| Formula | Symmetry | Case | Method | Remark | Result |
|---|---|---|---|---|---|
| amorphous InGaO_x (In/Ga = 2/1) | - | O atom (bonded to 4 In; 3.25 Å from the defect) at an O vacancy (charge 0; the missing O was bonded to 3 In; nearest metals In at 1.7 Å, In at 2.0 Å, In at 2.2 Å, In at 3.2 Å and In at 3.3 Å) | HSE06 on r²SCAN geometries | such values missed their lab check; a learned potential made the glass | quadrupole coupling C_Q of ¹⁷O -2.38 MHz |
| hexagonal titanium silicon carbide (Ti3SiC2) | P6_3/mmc, No. 194 | migration of the Li interstitial | optB86b-vdW on r²SCAN geometries | not checked against measurements | migration barrier (within the (001) plane) 0.36 eV; upper bound on the migration barrier (in all three dimensions) 4.10 eV; solution energy at the highest saddle (against bulk Li) 1.70 eV |